Q: What does hybrid DFT (HSE06) give for Ti₄GaC₂S (#187)?
A: The formation energy is -1.17 eV atom⁻¹.

Q: What does DFT (LDA) give for PCl3 (P-1)?
A: The min. optical phonon freq. at Γ (imag. as negative) is 34.95 1/cm.

Q: What does HSE06+D3 give for LiScCl₄ (#10)?
A: The theoretical minimum direct band gap is 4.596 eV.

Task: estimate the DFT (r2SCAN) result for ordered Mg₀.₅Hg₀.₅S₀.₅Se₀.₂₅Te₀.₂₅ (#8).
Answer: highest zone-center phonon frequency of the computed cell 334.9 1/cm and Hg₄S₂SeTe–Mg₄S₂SeTe mixing energy (Cm endmembers as reference) 16.33 meV per atom

Task: estimate the rVV10 result for InSnTe₃ (#162).
Answer: electronic DOS in a window of about ±0.2 eV centered on the Fermi energy 0.128 states/eV per atom, polycrystalline shear modulus in the Voigt-Reuss-Hill approximation 9.55 GPa, polycrystalline Young's modulus (Hill) 25.38 GPa, c11 57.13 GPa, c12 22.97 GPa and c13 12.35 GPa

Task: estimate the hybrid DFT (HSE06) result for Sr2HfSe4 (I4/mmm) (on the lattice of Ba2HfSe4).
Answer: nearest-neighbor distance averaged over all atoms 2.773 angstrom and mean distance between the strontium site and the 9 closest atoms 3.519 angstrom

Task: estimate the r2SCAN+SOC result for PrIrPt (#74).
Answer: theoretical E_g 0.00 eV

Q: What does DFT-PBEsol give for BaIn₂Ga₂ (#139) ((110) plane strained biaxially by +3.6%)?
A: The cell volume per atom is 26.4 A^3/atom.